Compound  Method  Remark  Adsorption energy from the free atom (negative if bound) [eV]
isolated Ru adatom on Ru(0001) carrying one S atom per four surface atoms  r²SCAN+rVV10  this method missed its lab check on metal adatoms; functionals disagree on its spin; the added element's arrangement is assumed  -5.016
molybdenum adatom on aluminum (111)  r²SCAN+rVV10  this method missed its lab check on metal adatoms; functionals disagree on its spin  -2.589
a single Ru adatom on Ir(111) under 1.5% of biaxial compression  r²SCAN+rVV10  this method missed its lab check on metal adatoms  -4.844
a single Cu adatom on Cu(111) under 1.5% of biaxial compression  RPBE  the same calculation in r2SCAN+rVV10 missed its lab check on metal adatoms  -2.290
isolated Cu adatom on one Ag layer pseudomorphic with Pt(111)  RPBE  the same calculation in r2SCAN+rVV10 missed its lab check on metal adatoms; the added element's arrangement is assumed  -2.072
single Ni adatom on clean AlN(10-10)  r²SCAN+rVV10  this method missed its lab check on metal adatoms; functionals disagree on its spin  -2.839
isolated Cu atom on bare Si(100) with tilted surface dimers in p(2×2) order  r²SCAN+rVV10  this method missed its lab check on metal adatoms; the adatom is metastable, as it's lower once it enters or rearranges the surface  -3.434
oxygen adatom on titanium (0001)  r²SCAN+rVV10  not checked against measurements  -8.894
lone Co adatom on the bare (010) face of NiSi (space group No. 62 in the Pnma setting, b shortest)  RPBE  the same calculation in r2SCAN+rVV10 missed its lab check on metal adatoms; functionals disagree on its spin; the thin slab distorts; the surface is metastable, as it has a lower form  -4.625
single adatom of Mn on a one-layer-thick MoS2 sheet  HSE06+D3(BJ)//r²SCAN+rVV10  the same calculation in r2SCAN+rVV10 missed its lab check on metal adatoms; functionals disagree on its spin  -0.914
isolated Rh adatom on Rh(111) carrying one I atom per four surface atoms  RPBE  the same calculation in r2SCAN+rVV10 missed its lab check on metal adatoms; the added element's arrangement is assumed  -3.887
a single W adatom on Mo(110) with Si in a quarter of its top layer  RPBE  the same calculation in r2SCAN+rVV10 missed its lab check on metal adatoms; the added element's arrangement is assumed  -5.676
individual molybdenum adatom on a two-monolayer pseudomorphic silver film on W(110)  RPBE  the same calculation in r2SCAN+rVV10 missed its lab check on metal adatoms; the added element's arrangement is assumed  -1.606
single adatom of C on a one-layer-thick WSe2 sheet  HSE06+D3(BJ)//r²SCAN+rVV10  not checked against measurements; the adatom is metastable, as it's lower once it enters or rearranges the surface  -4.100
single Sb adatom on clean TiN(100)  r²SCAN+rVV10  not checked against measurements; the program warned about an electronic state  -2.676
single chlorine atom supported on bare α-Al2O3(0001)  HSE06+D3(BJ)//r²SCAN+rVV10  not checked against measurements  -1.157